Ga–As oxidation reaction between HO₂⁻ and the Ga(OH)₂(H₂O)–AsH₂ molecular cluster model of GaAs in aqueous solution, multistep oxidation in 1 M etchant with 3 extra explicit solvent waters | ωB97M-V/SMD//B3LYP-D4 (remark: this method missed its lab check; includes the metal's uptake of water; the metal may hold too few waters) | ΔE_elec of the H-transfer transition state TS2 vs. separated reactants: -299.9 kJ mol⁻¹ | electronic energy of the second intermediate relative to the separated reactants (with the bond whole and no new group other than water on the metal after the oxidant has split): -369.0 kJ/mol | electronic energy of transition state 3, where the gallium–oxygen bond forms, relative to infinitely separated reactants: -341.1 kJ mol⁻¹ | electronic energy of the third intermediate relative to the separated reactants (with the bond whole and a new group other than water on the metal after the oxidant has split): -345.7 kJ/mol
4H-silicon carbide, cadmium dopant on a silicon site, 4H, charge state +1, S = 3/2, hexagonal Si site, approximately C_3v symmetry | DD-PBE0 on HSE06 geometries (remark: such values missed their lab check; not corrected for spin contamination; values under 150 MHz may be the supercell's) | electron spin dipole-dipole part of the fine-structure parameter D: 81 MHz | magnitude of the zero-field splitting parameter E (spin-spin contribution only): 0.00 MHz